Simulation summary

* Sr₂Re₆S₁₁ (R-3c): r2SCAN calculated bandgap 1.63 eV
* quadruple perovskite NaCu₃Ru₄O₁₂: r2SCAN highest magnetic moment on any atom 1.05 μ_B, magnetization 0.35 T, absolute spin polarisation at the Fermi level 100 %
* TlCuHfSe3 (Cmcm): r²SCAN+rVV10 V/N 23.2 Å3/atom
* Sc4Ag2ZnSn2 (P-3m1), (01-11) surface: r2SCAN surface energy 1.10 J/m²
* Ce2Ti2Ge2N (I4/mmm): PBE crystallographic density D_x 6.62 g cm⁻³, E_compound − E_competing phases -40 meV atom⁻¹, energy of cohesion 5.61 eV atom⁻¹, density of states at the Fermi energy 1.67 per eV per atom
* TlSr₂PoO₆ (P-1): r2SCAN crystallographic density D_x 7.48 g cm⁻³, energy of cohesion 4.34 eV atom⁻¹, density of states at the Fermi energy 0.065 per eV per atom
* Bi₂MgS₄ (R-3m): HSE06+D3 V/N 22.6 Å3/atom
* KIrBr2F4 (C2/c): r2SCAN current spin polarization P (maximized over direction) 0.0 %, maximum altermagnetic spin splitting 0.00 eV, average altermagnetic (AM) splitting of opposite-spin bands 0.000 eV, energy by which the lowest altermagnetic ordering is favored over its best non-AM competitor -9.8 meV per magnetic atom